At the optB88-vdW//rev-vdW-DF2 level, a (111)-oriented surface of RuAl (ruthenium aluminide) (Pm-3m, cubic) (outer planes as cut: Ru/Al/Ru/Al at depths of 0.0/0.9/1.7/2.6 Å) (remark: not checked against measurements) shows a surface energy (at mid-range chemical potentials) of 3.36 J/m².